## Cu (space group Fm$\bar{3}$m), brittle cleavage along a (100) sheet of Al solutes occupying Cu lattice sites, 3.92 Al atoms/nm² (1 per 4 primitive surface cells), charge-neutral supercell, cleaved between atomic layers 1.79 Å apart
RPBE on rescaled r2SCAN geometries results
remark: not checked against measurements
W$_{sep}$(with Al) − W$_{sep}$(pure) per Al atom for rigid cleavage: 0.06 eV
maximum traction under rigid separation (estimated at the r2SCAN peak-traction opening): 18.3 GPa
relative change in peak traction compared with the pure crystal, estimated at the r2SCAN peak opening: 0.2 %